Computed values

Compound, Case, Method, Mean nearest-neighbor separation [angstrom], Geometric thickness (center to center of the outermost atoms) [angstrom], d_NN between a substituted site and the rest of the film [angstrom]
BaSrIn, "(110) film, about 14 Å thick, with La for the outermost Ba", DFT (PBEsol), 3.369, 11.39, 3.192